[PET-OMat-S (machine-learned potential)] TiRh2Sn (I4/mmm), W substituting for Ti, 1 in 8: substitutional energy = 2.6 eV
[HSEsol] marcasite-type ruthenium dinitride, bismuth at the ruthenium position, on 1 of 8 sublattice sites: DOS near EF (about ±0.4 eV) = 0.215 states/eV per atom
[PBEsol] CaZnGe (#187), (11-20) facet, slab thickness = 6.3 Å: mean nearest-neighbor separation = 2.635 Å, slab thickness d between the centres of the outermost atoms = 4.660 Å, minimum distance between any two atoms = 2.396 Å
[LDA] N5S5Cl (C2/c), C substituting for N (site 1 of 3), 1 in 20 (remark: doubtful: it includes the strain energy of another functional's geometry): substitutional energy = 3.1 eV
[r2SCAN] SrRh2B2 (Fddd), Ba substituting for Sr, 1 in 8: DOS near EF (about ±0.4 eV) = 0.228 states/eV per atom
[PBEsol] cadmium(II) selenide (#225), erbium at the cadmium position, on 1 of 16 sublattice sites: total spin moment per cell = 2.698 μB, largest local magnetic moment (spin contribution) = 2.550 μB
[r2SCAN-L] Hf₄NbCN₄ (#160), neutral hydrogen in an interstitial position, 30-atom cell, μi = μi(pure element) (remark: doubtful: it includes the strain energy of another functional's geometry): E_form = 1.3 eV
[PBEsol] IrIn₃ (#62), (100) facet, slab thickness = 11.2 Å: vacuum work function = 4.4 eV
[PBEsol] La₂GaAl₇ (#99), cerium at the lanthanum position (next to 12 Al and 4 Ga), on 1 of 8 sublattice sites: lattice constant a = 4.258 Å, c-axis lattice parameter = 11.24 Å, average bond length at the dopant site (16 nearest neighbors) = 3.371 Å, ΔV/V (per-atom volumes) = -0.496 %
[BEEF-vdW] Ag5Al (Cmmm), neutral Ag vacancy (site 2 of 3), 36-atom cell, Ag-rich (remark: doubtful: it includes the strain energy of another functional's geometry): E_form = 0.5 eV
[r2SCAN+rVV10] MoSeTe (P63mc), Sb substituting for Te, 12.5% Sb: lattice constant a = 3.441 Å, c-axis lattice parameter = 13.36 Å, average bond length at the dopant site (3 nearest neighbors) = 2.768 Å, ΔV/V (per-atom volumes) = -0.999 %
[r2SCAN] BaPtZn (#187), (11-20) facet, slab thickness = 8.8 Å: mean nearest-neighbor separation = 2.742 Å, slab thickness d between the centres of the outermost atoms = 6.725 Å, minimum distance between any two atoms = 2.479 Å
[r2SCAN+rVV10] Ga₂Sn₂Bi (#139), (101) facet, slab thickness = 7.5 Å (remark: doubtful: it includes the strain energy of another functional's geometry): surface energy σ = 0.5 J/m2
[r2SCAN+rVV10] Fe₃Pt₄Ni₂ (#12), (001) facet, slab thickness = 7.6 Å (remark: doubtful: it includes the strain energy of another functional's geometry): surface energy σ = 2.5 J/m2
[r2SCAN] ScNi2Pt2Au (Imm2): volume = 15 A^3/atom
[HISS] Ca₃Ag₆Sn₄Si₂ (#12) (remark: doubtful: it includes the strain energy of another functional's geometry): mixing enthalpy with respect to I4/mmm CaAg₂Si₂ and I4/mmm CaAg₂Sn₂ = 21.37 meV per atom